Computed values

Q: What does PBE give for GeSiO<sub>4</sub> (C222<sub>1</sub>, No. 20)?
A: The lattice parameter a is 7.179 Å, the b lattice parameter is 7.187 Å and the lattice parameter c is 7.115 Å.

Q: What does PBEsol give for GaAlNP (P3m1, No. 156)?
A: The lattice parameter a is 3.461 Å and the lattice parameter c is 5.796 Å.

Q: What does PBE give for cubic strontium titanate?
A: The lattice parameter a is 3.942 Å, the D<sub>calc</sub> is 4.972 g/cm³, the average nearest-neighbor distance ⟨d<sub>NN</sub>⟩ is 2.134 Å and the average nearest-neighbor distance around Ti (CN = 6) is 1.971 Å.
When SrTiO3 (Pm-3m) is measured, a = 3.905 Å (perovskite, 298 K) and the density is 5.118 g/cm³ (cubic perovskite, ceramic, X-ray (theoretical) density from measured unit cell volume, X-ray diffraction).

Task: estimate the r²SCAN result for Ge<sub>2</sub>PbC<sub>3</sub> (P3m1, No. 156).
Answer: lattice parameter a 3.395 Å and lattice parameter c 8.668 Å

Q: What does r²SCAN give for Zn2SSe (R3m)?
A: The lattice parameter a is 3.907 Å and the lattice parameter c is 38.30 Å.

Q: What does PBE give for a nanosheet of NbMoS<sub>4</sub> (biaxially strained in-plane by -1%)?
A: The lattice parameter a is 3.244 Å, the b lattice parameter is 5.623 Å and the geometric thickness (center to center of the outermost atoms) is 3.149 Å.

Task: estimate the r²SCAN result for scheelite-type silver perrhenate.
Answer: lattice parameter a 5.367 Å and lattice parameter c 11.58 Å
Experiment gives AgReO4 (I41/a) a = 5.378, c = 11.805 Å (scheelite).

Q: What does PBEsol give for TaWMoN3 (P3m1)?
A: The lattice parameter a is 2.880 Å and the lattice parameter c is 8.553 Å.

Q: What does PBE give for Zn2LaCAs (P4mm)?
A: The lattice parameter a is 4.046 Å, the lattice parameter c is 5.912 Å, the D<sub>calc</sub> is 6.117 g/cm³, the average nearest-neighbor distance ⟨d<sub>NN</sub>⟩ is 2.315 Å and the average nearest-neighbor distance around As (CN = 8) is 2.914 Å.

Task: estimate the PBE result for N substituting for C in MgCu<sub>2</sub>ZrC<sub>2</sub> (P4/mmm, No. 123) (dopant: N, 12.5%).
Answer: lattice parameter a 4.610 Å, lattice parameter c 3.774 Å, mean distance between the dopant and its 2 nearest neighbours 1.901 Å and relative change in volume per atom -0.772 %

Q: What does PBE give for Mo substituting for W in tetragonal tungsten disilicide (1/9 substitution)?
A: The lattice parameter a is 3.229 Å, the lattice parameter c is 7.867 Å, the mean distance between the dopant and its 10 nearest neighbours is 2.627 Å and the relative change in volume per atom is -0.068 %.

Q: What does PBEsol give for TaPtAl<sub>2</sub> (Pmc2<sub>1</sub>, No. 26)?
A: The lattice parameter a is 4.531 Å, the b lattice parameter is 5.671 Å, the lattice parameter c is 4.870 Å, the D<sub>calc</sub> is 11.41 g/cm³, the average nearest-neighbor distance ⟨d<sub>NN</sub>⟩ is 2.715 Å and the min. internuclear distance is 2.690 Å.

Q: What does PBEsol give for ZrTi<sub>3</sub>Si<sub>8</sub> (Cm, No. 8)?
A: The lattice parameter a is 7.131 Å, the b lattice parameter is 7.175 Å and the lattice parameter c is 7.081 Å.

Q: What does PBEsol give for Sb substituting for Sn in kesterite-type CZTSe (1/4 substitution)?
A: The lattice parameter a is 5.685 Å, the lattice parameter c is 11.32 Å, the mean distance between the dopant and its 4 nearest neighbours is 2.678 Å and the relative change in volume per atom is 0.562 %.

Q: What does PBEsol give for Zn substituting for Tl in thallium hexafluorosilicate (Fm-3m, No. 225) (1/8 substitution)?
A: The lattice parameter a is 8.428 Å, the mean distance between the dopant and its 12 nearest neighbours is 2.911 Å and the relative change in volume per atom is 0.990 %.

Q: What does PBEsol give for N incorporated on the O sublattice (site 1 of 2) in ordered In0.5Ga0.5AlO3 (R3, rhombohedral) (8.33% N doping)?
A: The lattice parameter a is 5.067 Å, the lattice parameter c is 13.44 Å, the mean distance between the dopant and its 4 nearest neighbours is 2.018 Å and the relative change in volume per atom is 1.060 %.